Formula; Case; Theory; Remark; Largest displacement of O from its ideal site [Å]
rutile cell of 8 TiO2 formula units in which 2 La and 1 W occupy Ti sites; lowest arrangement found, stress-free, space group P1; r2SCAN+rVV10; "not checked against measurements; the rutile cell is partly reconstructed"; 1.10